According to rev-vdW-DF2, the elementary step CH2C(C)CH* + O* → CH2C(C)C* + OH* on Ru(10-15) has a C-H distance in the transition state (breaking bond) of 1.46 Å, a H-O distance in the transition state (forming bond) of 1.25 Å, a magnitude of the transition state's imaginary frequency (rigid slab) of 1655 cm-1, a net Bader charge on the adsorbate in the transition state of -1.73 e and a zero-point correction to the forward barrier of -0.17 eV.